(NF3)(CF4) [P21/m] by BSE on r2SCAN => N K-edge XLD 16.63 Mb, E_CBM − E_peak for the first N K-edge XANES peak (BSE) 9.3 eV